Simulation summary

compound; space group; system; method; remark; result; lab value
Cd1 F2(110) slab; P4₂/mnm, no. 136; film 18.1 angstroms in thickness; HSEsol+SOC; -; E_vac − E_VBM 9.3 eV; Cd1 F2 (Fm-3m): ionisation energy 11.7 eV (photoemission threshold, Ar-sputtered and annealed surface, UPS)
Al1 In2 Te4; I4̄2m, no. 121; -; DFT-HSE06; doubtful: it includes the strain energy of another functional's geometry; formation enthalpy -0.4 eV/atom; -
B27 TiSi; -; -; TM; -; density of electronic states g(E) within roughly 0.4 eV on either side of the Fermi level 0.397 states/eV per atom; -
Hf1 Si2; C2/c, no. 15; Be atom occupying a Si lattice site (Be_Si) (next to 4 Hf and 4 Si), 1 of 20 replaced; SG4; -; ΔE_sub 0.6 eV; -
LiCrSe2; -; (11-20) film, about 7 Å thick ({110} on the underlying cubic axes), with K for the outermost Li; DFT-PBEsol; -; magnetic moment 0.8 μB per atom; -
Ra2LuSbO6; Fm-3m; -; DFT-PBEsol; -; formation enthalpy -2.7 eV/atom; -
Ge1 Ni1 Pt5 Si2; Cm, no. 8; neutral Pt vacancy (V_Pt) (11-fold site), simulation box of 27 atoms; DFT-HSE06; -; density of electronic states g(E) within roughly 0.4 eV on either side of the Fermi level 0.169 states/eV per atom; -
As1 Co1 Mg1(110) slab; Pnma, no. 62; film 5.0 angstroms in thickness; DFT-r2SCAN; -; surface formation energy 1.2 J/m²; -
Al1 B8 Mg3; P6/mmm, no. 191; neutral Al-on-Mg antisite defect (Al_Mg) (site 1 of 2), 48-atom supercell, elemental reference states; DFT-PBEsol; -; E_form -0.1 eV; -
Ge2 Ni2 Rh1 Sc3 Si1; Amm2, no. 38; -; PET-OMat-S (machine-learned potential); -; K0 129 GPa; -
Pd1 Ti2; -; (101) film, t ≈ 12 Å, outermost Ti atoms replaced with Bi; optPBE-vdW; -; density of electronic states g(E) within roughly 0.2 eV on either side of the Fermi level 0.791 states/eV per atom; -
Ag8 In1(100) slab; I4/mmm, no. 139; film 8.7 angstroms in thickness; SevenNet-0 (machine-learned potential); -; surface formation energy 0.9 J/m²; -
Rh2PdSb; I4/mmm; neutral Sb vacancy, 32-atom cell, from the pure elements; DFT-r2SCAN; -; E_form 3.9 eV; -
Cd2 Co2 La4 Zn1; Pm, no. 6; -; DFT-PBEsol; -; cell volume per atom 24 Å^3/atom; -
As1 Nb1 Sc1; Fmmm, no. 69; -; r2SCAN-L; -; density of electronic states g(E) within roughly 0.4 eV on either side of the Fermi level 0.676 states/eV per atom; -
Fe1 Ni1 Pt2; P4/mmm, no. 123; neutral Fe-on-Pt antisite defect (Fe_Pt), simulation box of 32 atoms; DFT-r2SCAN; -; "density of electronic states g(E) within roughly 0.4 eV on either side of the Fermi level 0.620 states/eV per atom; spin polarization near EF -57.50 %; net magnetic moment of the simulation cell (spin only) 43.46 μ_B; largest on-site spin moment 3.439 μ_B"; -